With r2SCAN+rVV10, we obtain for a surface Pd atom (bonded to 9 Pd, and to Cl of the adsorbate; 0.1 Å above the adsorbate-free surface's top heavy atom; one of 6 alike) beside the adsorbed product of the step WCl5 → WCl4* + Cl* on pristine Pd(111) (0.95 nm⁻² coverage) (remark: the product may have lower forms) a shortest Pd–Pd bond length of 2.71 angstrom, a longest Pd–Pd bond length of 2.87 angstrom and a Pd–Cl(ads) bond length of 2.57 angstrom.